DFT results

r2SCAN+rVV10 run on bare Ru(0001), surface Ru atom (bonded to 9 Ru, and to W of the adsorbate; level with the adsorbate-free surface's top heavy atom) beside reacted WOCl4 (split into Cl3OW (on Ru) and Cl (on Ru)), coverage 0.99 per nm² (remark: other products may be lower) finished: shortest bond length Ru-Ru = 2.55 Å, longest bond length Ru-Ru = 2.81 Å, bond length Ru-W (to the adsorbate) = 2.44 Å